DFT results

Crystal & Space group & System & Functional & Calculated E_gap [eV] \\
\hline
La2TiGaO6 & P4/mmm, #123 & at 20 GPa & PBEsol+U & 0.00 \\